Calculated properties

Al5ScN6 (space group P31m, No. 157), (10-10) surface plane, 4.8 Å film | PBEsol | specific surface energy: 2.37 J m-2
Cd2Mn3O8 (space group C2/m), (110) surface, 5.0 Å film | PBEsol (remark: not the ground state) | specific surface energy: 1.08 J m-2
Ag3BaSb2 (space group C2/m, No. 12), (1 1 0) surface plane, 8.8 Å film | PBEsol | specific surface energy: 0.64 J m-2
NiRhBa2 (space group R3m, No. 160), (11-20) surface plane, 8.5 Å film | BEEF-vdW (remark: doubtful: it includes the strain energy of another functional's geometry) | specific surface energy: 0.62 J m-2
InLaO (space group P4/nmm, No. 129), (1 0 0) surface plane, 8.1 Å film | GAM (remark: doubtful: it includes the strain energy of another functional's geometry) | specific surface energy: 0.60 J m-2
Hf3Se (space group Cmcm), (110) surface, 10.1 Å film | r2SCAN | specific surface energy: 1.76 J m-2
Cu4Pt3 (space group C2/m, No. 12), (0 0 1) surface plane, 12.2 Å film | EAM (force field) | specific surface energy: 2.89 J m-2
V2ZnO6 (space group Amm2, No. 38), (1 1 0) surface plane, 5.6 Å film | r2SCAN | specific surface energy: 0.49 J m-2